Computed values

Calculations on the etch step H(g) → H (on its neighbour Ge), with none of the surface's bonds parted (the first reaction of H• near the Ge-Ge back bond of (*Ge)3GeCl) on Ge(111) with one Cl bonded to every outermost Ge atom (1.25 nm² cell) with r2SCAN+rVV10 yield a product-state length of the new Ge-H bond of 1.60 Å. With r2SCAN+rVV10, we obtain for the etch step (*Si)2(*SiH)GeH + H(g) → (*Si)(*SiH)GeH2 + *Si• (H• breaking the Ge-Si back bond, from the Ge side) on (100)-(2×1) Si0.5Ge0.5 with one H on each dimer atom (at a site where one Ge atom starts bonded to H at 1.54, Si at 2.40, Si at 2.41, Si at 2.44 Å, 1.22 nm² cell) (remark: one random arrangement of the alloy) a product-state length of the new Ge-H bond of 1.55 Å.